Calculated properties

Q: What does PBEsol on HSE06 geometries give for $\mathrm{Y_{Si}}$ in β-silicon nitride (0 charge state, S = 1/2, symmetry close to Cs)?
A: The net spin magnetization summed over all N sites is 0.99 electrons, the net spin magnetization summed over all Si sites is 0.01 electrons and the net spin magnetization summed over all Y sites is 0.00 electrons.